DFT results

With r2SCAN+D4, we obtain for As2TeSe2 (R-3m) a density of 5.84 g/cm³ and an energy above competing phases of 78 meV/atom.
Calculations on BaBi3O4TeI (Pmn21) with DFT (r2SCAN) yield a density of 7.68 g/cm³, an energy above competing phases of 12 meV/atom and a cohesive energy of 3.83 eV/atom.
With DFT (r2SCAN), we obtain for NaLiZrWN4 (Pc) a density of 5.22 g/cm³ and a cohesive energy of 5.46 eV/atom.
With DFT (PBEsol), we obtain for Nb6InSn (Pm-3) a density of 9.03 g/cm³, an energy above competing phases of 20 meV/atom and a states at Fermi level of 1.72 per eV per atom.
With DFT (r2SCAN), we obtain for Y5Ge13 (Cmme) a density of 6.14 g/cm³, an energy above competing phases of 59 meV/atom, a cohesive energy of 4.46 eV/atom and a states at Fermi level of 0.25 per eV per atom.
Calculations on CF4 (I-43m) with r2SCAN+rVV10 yield a density of 2.22 g/cm³, an energy above competing phases of 10 meV/atom and a cohesive energy of 4.24 eV/atom.
Calculations on Cr4TiMoN6 (Pmmn) with DFT (r2SCAN) yield a density of 6.58 g/cm³, an energy above competing phases of 22 meV/atom, a cohesive energy of 5.38 eV/atom and a states at Fermi level of 0.05 per eV per atom.
With r2SCAN+rVV10, we obtain for SmHgW2O8 (P-1) a density of 7.46 g/cm³ and an energy above competing phases of 32 meV/atom.